The (100) surface of AlB2PAs2 (space group Imm2) (3.5 Å film) was studied in PET-OMat-S+D3(BJ) (machine-learned potential), where its specific surface energy equals 1.1 J m⁻².
The (001) facet of LaBi$_{2}$Sb$_{2}$ (space group Cmcm, orthorhombic) (slab thickness = 4.7 Å) was studied in HLE17, where its calculated bandgap equals 0.0 eV.
Within GGA-PBEsol, BaMg$_{7}$Al$_{5}$ (space group Cm, monoclinic) is found to have a density of states within about 0.4 eV of the Fermi energy of 0.411 states/eV per atom.
Within GGA-PBEsol, the (110) surface of Ta5Ru (space group P4/mmm) (6.8 Å film) is found to have a density of states within about 0.2 eV of the Fermi energy of 1.267 states/eV per atom.
Within MACE-MPA-0 (machine-learned potential), MnFe (space group P$\bar{3}$m1, trigonal) is found to have a volume per atom of 11 A^3/atom.
Within MS-PBEl, the (010) facet of Ba$_{2}$SrAg (space group Pnma, orthorhombic) (slab thickness = 16.6 Å) (remark: doubtful: it includes the strain energy of another functional's geometry) is found to have a specific surface energy of 0.3 J m⁻².
A neutral Si vacancy defect in YOs$_{2}$Si$_{2}$ (space group I4/mmm, tetragonal) (25-atom cell, chemical potentials of the pure elements) was studied in r2SCAN+SOC (remark: doubtful: it includes the strain energy of another functional's geometry), where its ΔE$_{f}$ equals 4.6 eV.
Nb$_{8}$Sn$_{3}$AuC$_{4}$ (space group Imm2, orthorhombic) was studied in PET-OMat-S (machine-learned potential), where its G$_{Hill}$ equals 81.82 GPa, its aggregate Young's modulus Y (VRH) equals 210.5 GPa, its maximum phonon frequency at Γ (simulation cell) equals 627.9 1/cm, its alloy formation enthalpy from the P63/mmc parent compounds Nb$_{2}$AuC and Nb$_{2}$SnC equals -15.76 meV atom⁻¹, its polycrystalline Poisson's ratio ν (Hill average) equals 0.286 and its longitudinal sound velocity v$_{l}$ (polycrystalline) equals 5.577 km s⁻¹.
Sc$_{6}$In$_{2}$N (space group Fm$\bar{3}$m, cubic) was studied in BEEF-vdW, where its density of states within about 0.4 eV of the Fermi energy equals 0.926 states/eV per atom.
The (11$\bar{2}$0) facet of CoPtNi$_{3}$ (space group R3m, rhombohedral) (slab thickness = 3.9 Å) was studied in EAM (force field), where its specific surface energy equals 2.3 J m⁻².
ordered SnMoS$_{2.5}$Se$_{1.5}$ (space group Cm, monoclinic) was studied in DFT-LDA (remark: doubtful: the gap is so narrow that the bands may be inverted), where its hole effective mass (harmonic mean over directions) equals 1.227 m_0.
A Cd substitutional on In in D019 Ni$_{3}$In (1 of 6 replaced) was studied in r2SCAN+rVV10, where its density of states within about 0.4 eV of the Fermi energy equals 0.833 states/eV per atom, its spin polarisation in the vicinity of the Fermi level equals -46.91 % and its maximum site-projected spin moment equals 0.355 μB.
Zn$_{2}$SiO$_{4}$ (space group I$\bar{4}$2m, tetragonal) was studied in HSE, where its calculated smallest valence-to-conduction band gap at the same k-point equals 5.120 eV. When Zn2SiO4 (willemite, R-3) is measured, the band gap is 5.4 eV.
CaAl$_{2}$O$_{4}$ (space group P2$_{1}$/m, monoclinic) was studied in BLYP (remark: doubtful), where its CBM effective mass equals 1.39 m_0.
A neutral C interstitial in HfZrCoSi$_{2}$ (space group C2/m, monoclinic) (supercell of 30 atoms) was studied in DFT-LDA, where its density of states within about 0.4 eV of the Fermi energy equals 0.566 states/eV per atom.
The (001) facet of IrAg$_{2}$Zn$_{8}$ (space group Immm, orthorhombic) (slab thickness = 11.3 Å) was studied in r²SCAN, where its work function Φ equals 4.1 eV.